DFT results

Mn6Ni5CuAl4 (space group R3m, rhombohedral) was studied in DFT-r2SCAN, where its mass density equals 6.58 g/cm³, its E_compound − E_competing phases equals 39 meV atom⁻¹, its cohesive energy (E_coh) equals 4.17 eV per atom and its total DOS at the Fermi energy equals 0.67 per eV per atom. Within the study of adsorption in HSE06+D4 (starting from r2SCAN's structures), the (11-22) surface of Ca6RhCu5As6 (space group P-62m) is found to have a HSE06+D4 adsorption energy of carbon of 2.87 eV. Nd3AsTe3 (space group R3c, rhombohedral) was studied in r2SCAN+rVV10, where its mass density equals 7.19 g/cm³ and its E_compound − E_competing phases equals 31 meV atom⁻¹. Within r2SCAN+rVV10, Sr3PbSe3S (space group Pm-3m) is found to have a hydrogenic donor binding energy of 2.1 meV, an orbit radius of a donor electron in the hydrogenic model of 65.8 Å and a static dielectric constant for point-charge screening of 49.8. Within DFT-r2SCAN, the (112) surface of HfTiPd2 (space group I4/mmm) is found to have a surface formation energy of 1.6 J m-2. Within r2SCAN+U+rVV10, the (100) surface of PdV2O6 (space group P-1) is found to have a VBM depth below vacuum of 6.7 eV. Within r2SCAN+rVV10, CsRb2Pd4Sn2 (space group Fmm2, orthorhombic) is found to have a formation energy of -0.3 eV per atom. Within r2SCAN+rVV10, Ca3AuAl3Ge2 (space group P-62m, hexagonal) is found to have a mass density of 4.90 g/cm³, an E_compound − E_competing phases of -52 meV atom⁻¹, a cohesive energy (E_coh) of 4.00 eV per atom and a total DOS at the Fermi energy of 0.13 per eV per atom. Within r2SCAN, against HSE06's band edges, interstitial hydrogen (H_{i}) in tetragonal Zn2TiO4 is found to have a donor depth below Ec of 0.60 eV, a trap depth of the deepest defect level, relative to the nearest band edge of 0.60 eV and a ΔE_form(H_i, q = +1, EF = E_VBM) for a H2 gas reservoir of -1.62 eV. Within DFT-r2SCAN, Ti2VMo2Rh3C4 (space group P63/mmc, hexagonal) (remark: the magnetic order is undecided) is found to have a total magnetic moment per atom of 0.1 μB/atom. Within the study of adsorption in HSE06 (starting from r2SCAN's structures), the (100) surface of BeAl2SiAs4 (space group I-4) (slab: large) is found to have an E_ads of CO (HSE06) of -0.90 eV. Within r2SCAN+rVV10, BiAsTe3 (space group Fdd2, orthorhombic) is found to have a bulk modulus of 21 GPa. Sc6Nb21C26 (space group Fm-3m, cubic) was studied in DFT-r2SCAN, where its formation energy equals -0.7 eV per atom. Within DFT-r2SCAN, Ca4H5(NH)(NH2) (space group Cm) is found to have an E_compound − E_competing phases of 50 meV atom⁻¹. The (110) face of La2TaVO6 (space group P21/c, monoclinic) was studied in DFT-r2SCAN, where its surface formation energy equals 1.2 J m-2. Within DFT-r2SCAN, GeTa13Mo7Se39 (space group Pm, monoclinic) is found to have a cell volume per atom of 23 A^3/atom.